First-principles data

r2SCAN predicts that H substituting for O (site 1 of 3) in θ-Al2O3 in C2/m (2.78% H) has a total magnetic moment per cell of 1 μ_B and a largest single-site spin moment (m_max) of 0.111 μ_B.

mTASK predicts that a rhodium substitutional on nickel in ilmenite NiTiO3 (1/8 substitution) (remark: not the ground state) has a total magnetic moment per cell of 15 μ_B and a largest single-site spin moment (m_max) of 1.726 μ_B.

r2SCAN predicts that a titanium substitutional on vanadium in scheelite ScVO4 (1/8 substitution) has a total magnetic moment per cell of 1 μ_B and a largest single-site spin moment (m_max) of 0.119 μ_B.

r2SCAN+D4 predicts that a neutral missing potassium atom (next to 4 K and 6 Tl) in KTl in Cmce (calculated in a cell of 24 atoms) has a total magnetic moment per cell of 0.986 μ_B and a largest single-site spin moment (m_max) of 0.052 μ_B.

HISS gives a neutral missing sulfur atom (6-fold site) in Mg6CrS8 in Fm-3m (calculated in a cell of 30 atoms) a total magnetic moment per cell of 6 μ_B and a largest single-site spin moment (m_max) of 3.005 μ_B.

r2SCAN predicts that Sn substituting for V in Cs2AgVS4 in Fddd (25% Sn) (remark: doubtful) has a total magnetic moment per cell of 0.997 μ_B.

PBEsol gives a neutral lutetium-on-sodium antisite defect (site 1 of 2) in Na3LuCl6 in R-3 (calculated in a cell of 30 atoms) (remark: doubtful: the moment doesn't fit the electron count, so bands are partly filled on this k-mesh) a total magnetic moment per cell of 1.875 μ_B and a largest single-site spin moment (m_max) of 0.326 μ_B.

HSE12 gives a niobium substitutional on chromium (8-fold site) in Cr5BSi3 in P63/mcm (1/20 substitution) (remark: doubtful) a total magnetic moment per cell of 31.43 μ_B.

r2SCAN gives a neutral missing germanium atom in SnGeSi2O8 in P2/m (calculated in a cell of 48 atoms) a total magnetic moment per cell of 4 μ_B and a largest single-site spin moment (m_max) of 0.702 μ_B.

N12 predicts that an indium substitutional on germanium in ordered Ge1.5Si1.5N4 in R3 (1/6 substitution) has a total magnetic moment per cell of 1 μ_B and a largest single-site spin moment (m_max) of 0.408 μ_B.

r2SCAN predicts that a neutral Al vacancy (site 5 of 6) in GaAl6Sb7 in R3m (42-atom cell) (remark: doubtful: the moment doesn't fit the electron count, so bands are partly filled on this k-mesh) has a total magnetic moment per cell of 1.222 μ_B and a largest single-site spin moment (m_max) of 0.162 μ_B.

HSE12s predicts that Bi substituting for Sn in VSnPt2Se8 in P2/m (1 in 4) (remark: doubtful: the cells may differ in a second way, such as a distortion that only some of them made, so their differences needn't come from the stated change) has a total magnetic moment per cell of 6.02 μ_B and a largest single-site spin moment (m_max) of 1.857 μ_B.